| formula | symmetry | system | method | result |
|---|---|---|---|---|
| Ag2TiCl6 | R-3 | in the Ag2ZrCl6 lattice | rev-vdW-DF2 | stiffness matrix element C33 31.97 GPa; stiffness matrix element C44 5.02 GPa; Poisson's ratio (Hill) 0.341 |
| C6H4F4Br2P2 | P-1 | - | HSE06+D3 | theoretical E_gap 3.68 eV |